formula & symmetry & system & theory & remark & result \\
\hline
NH2/NH-terminated β-Si3N4(0001) (6.0 NH2/nm², 6.0 NH/nm²) & - & etch step (*N)SiF3 + COF2(g) → *N(COF) + SiF4(g) (COF2 breaking the last Si-N back bond; once the site has reacted with 2 HF; the site also has a dative bond), 1.50 nm² cell & HSE06-D3(BJ)//r2SCAN+rVV10 with a ωB97M-V cluster correction & not checked against measurements; other bonds change too; the by-product is still bonded; the reference surface relaxed to a lower form & final-state energy relative to the separated reactants (products still adsorbed) -1.07 eV; desorption energy E_des of the volatile product 0.11 eV \\
slab model of the monoclinic HfO2 (111) surface (P21/c, free-standing, 6 cation layers) & - & bare, doped with 2 Al for Hf and 1 O vacancy per 49 Å² cell, dopants in the outermost cation layer & r2SCAN+rVV10 & not checked against measurements & ECN_av(Al) 3.95; average bond length around aluminum 1.792 angstrom; average Bader charge of Al 2.48 e; distance between the two closest Al atoms 3.37 angstrom; minimum Al–oxygen vacancy separation 2.43 angstrom; mean Δ(bond vector) far from dopants 0.01 angstrom \\
Si & No. 227 & Nb substituting for Si at an undissociated 60° dislocation, Burgers vector 1/2⟨110⟩, line along ⟨110⟩, glide plane (111), core structure: glide set, with a 5/7 ring and its core atoms paired along the line, one defect per 15.4 Å of line & HSE06 on r2SCAN geometries & not checked against measurements & equilibrium charge state q at the dislocation core for E_F = E_VBM + E_g/2 1 e; lowest-formation-energy charge state in the bulk crystal, E_F at midgap 0.00 e; charge transition level ε(+1/0) at the dislocation core, relative to the bulk VBM 0.59 eV; (+1/0) transition level above the bulk valence band maximum for the defect in bulk material 0.40 eV; (0/-1) transition level above the bulk valence band maximum for the defect in bulk material 0.66 eV \\
substitutional Rh at the Ti site 1.1 Å below the Si/Ti-terminated Ti5Si3(0001) surface & - & - & RPBE on rescaled rev-vdW-DF2 geometries & the same calculation in rev-vdW-DF2 missed its lab check on pure metals & formation energy of substitutional Rh on the Ti site (referenced to the elemental solids) -0.28 eV; E_seg (vs. equivalent site 3.8 Å deep, negative when this site is preferred) -0.06 eV \\
gas-phase protolysis SiH(N(CH3)2)3 + N2H4 → SiH(N(CH3)2)2(NHNH2) + HN(CH3)2 & - & - & transition-state theory with Eckart tunneling on ωB97M-V//ωB97X-D3(BJ) & this method missed its lab check on rates & decadic logarithm of the reaction rate constant in cm³ per molecule per second at 100 °C in the high-pressure limit -30.2; decadic logarithm of the reaction rate constant in cm³ per molecule per second at 200 °C in the high-pressure limit -27.2; decadic logarithm of the reaction rate constant in cm³ per molecule per second at 300 °C in the high-pressure limit -25.1; decadic logarithm of the reaction rate constant in cm³ per molecule per second at 400 °C in the high-pressure limit -23.6 \\
solid Gd(C5HMe4)3 (C5HMe4 has SMILES Cc1c(C)c(C)[cH-]c1C) & - & molecular crystal, space group R-3, 2 formula units per primitive cell, hypothetical packing copied from the Y analogue & r2SCAN+rVV10//rev-vdW-DF2 & the same calculation in rev-vdW-DF2 missed its lab check on differences between like compounds; melting and decomposition are ignored & log10 of the 25 °C saturation vapor pressure in Pa -9.9; log10 of the 200 °C saturation vapor pressure in Pa 0.1; log10 of the 250 °C saturation vapor pressure in Pa 1.7; log10 of the 300 °C saturation vapor pressure in Pa 3.0; sublimation temperature T_sub at a vapour pressure of 1 mmHg 538 K \\
diffusion of the pair of substitutional S and a vacancy on Si sites along the coincidence interface of Si-terminated CoSi2(111) with β-Si3N4(0001) & - & matched at 4:1 surface cells, rotated by 0°, Si3N4 strained by -1.2% and -1.2% & RPBE & the same calculation in r2SCAN missed its lab check; an idealized interface; depends on the coverage, as the cell is narrow & ΔE_seg (reference: same defect in bulk CoSi2, negative = segregation favored) -0.53 eV \\
bare RuO2(110) & - & ordered monolayer of the alcohol C12H26O (R-OH → RO* + H*, R = dodecyl, H* on a surface anion), 5.1 molecules per nm², 2 per cell & rev-vdW-DF2 & not checked against measurements; r2SCAN+rVV10's magnetism here may be an artefact; protons moved, so the layer isn't quite the equation's product; without spin, though the layer may be magnetic & reaction energy per molecule relative to the uncoated surface and gas-phase molecules (negative = favorable) -2.34 eV; grafting energy per unit area from the vapour onto the ungrafted surface (negative = favourable) -11.9 eV/nm² \\
the gas-phase reaction Ru(dmbd)(CO)2 + C6H5OH → RuH(OC6H5)(dmbd)(CO)2 & - & second reactant: a molecular model of a phenolic hydroxyl; surface modeled: an oxidised carbon mask, or a resist; dmbd: 2,3-dimethylbutadiene & PW6B95-D3(BJ)//ωB97X-D3(BJ) & not checked against measurements & ΔH_rxn at 298 K -25.2 kJ/mol \\
[Zr(C3H2O4)(OH)(H2O)4]+ in aqueous media & - & distorted pentagonal bipyramidal, singlet, ligand bound by 2 carboxyl O; ligand, in any protonation state: malonate & ωB97M-V/SMD//B3LYP-D4 with no outer waters & - & orbital energy of the HOMO -10.228 eV; energy of the lowest unoccupied molecular orbital (which may be diffuse) 0.439 eV; ΔG_solv (implicit solvent) -508.1 kJ/mol; electric dipole moment μ (centre-of-mass origin) 27.54 D \\
interstitially dissolved B at the Σ5 (310)[001] symmetric tilt GB of fcc Cu & - & one B atom per 0.20 nm² of boundary, pulled along its normal at 0 K with the lateral lattice held, 40-site bicrystal 3.6 Å across at its narrowest with boundaries 12 Å apart, strain counted from the clean bicrystal's length & r2SCAN & - & d(Cu–Cu) of the most-stretched pair at ε = 0% 2.87 angstrom; largest inscribed sphere radius at 0% strain, with atoms treated as points 1.8 angstrom \\
F-modified MgO(100) (O → 2 F, 2.8 per nm²), initially bare & - & recoil ejection of MgF from the surface, kick along the outward normal to the group MgF as a whole with ligands that it shared with its neighbours, which has 3 Mg-F and 1 F-Mg bonds to the surface and whose Mg is outermost, 1.41 nm² cell at 0 K, one trajectory after a recoil of 15.66 eV & r2SCAN molecular dynamics & - & Δr_max of the slab atoms as the ejected MgF comes clear 1.23 angstrom \\
clean rutile TiO2 (110) surface & - & ordered monolayer of the thiol C11H24OS (R-SH → RS* + H*, R = 11-hydroxyundecyl, H* on a surface anion), 2.61 molecules per nm², 1 per cell & BEEF-vdW on rev-vdW-DF2 geometries & this kind of calculation missed its lab check; sensitive to the slab's thickness; such changes were mostly too negative & work function change upon coating (vacuum level shift, no band bending) -1.28 eV \\
zinc-blende SiGe & - & Ag replacing Si, an ordered alloy, charge -2, spin 1/2, about C1 symmetry, nucleus: Si with 4 Ge at 2.40 to 2.41 Å, 6.01 Å from the atom with the most spin & r2SCAN on HSE06 geometries & the isotropic part lacks core polarization & A_iso(²⁹Si) -27.0 MHz; b(²⁹Si) (A∥ = a + 2b) -3.94 MHz \\
Ti dissolved interstitially in amorphous silicon nitride SiN:H with 20% H & - & mean over cells' lowest sites & PBEsol on r2SCAN geometries & not checked against measurements; the glass is a bond-switching model; inside a band & transition level ε(4+/3+) measured from the VBM -0.30 eV \\
GaAs & - & Ir interstitial, charge +2, spin 1/2, about Cs symmetry, nucleus: As with 4 Ga at 2.45 to 2.46 Å, 6.16 Å from the atom with the most spin, mean of 2 alike & HSE06 & the isotropic part lacks core polarization; in a test radical the isotropic part was over 25% off the all-electron value & ⁷⁵As hyperfine principal component A_1 (ordered by increasing magnitude) 32.2 MHz; ⁷⁵As A-tensor principal value (second largest in magnitude) 33.1 MHz; principal HFCC A(⁷⁵As), greatest in magnitude 50.7 MHz \\